We ran BEEF-vdW on rescaled rev-vdW-DF2 geometries on O at a subsurface interstitial site of Si-terminated tetragonal WSi2(112) (O adlayer at 4.8 at./nm² (4 at./cell), most weakly held atom buried at its energetically preferred site 2.15–4.3 Å down, rest of the layer still on the surface) (remark: the same calculation in rev-vdW-DF2 missed its lab check on pure metals) and found that its energy relative to O on the surface is 4.38 eV.
When monoclinic HfO2, space group P21/c, doped with aluminum (18.8% of cation sites) and containing 4.69% compensating oxygen vacancies (cell and ions relaxed to zero stress, single Hf26Al6O61 SQS cell) is calculated with HSE06 on r2SCAN+rVV10 geometries (remark: not checked against measurements), the calculated band gap (counting any defect levels) is 5.61 eV.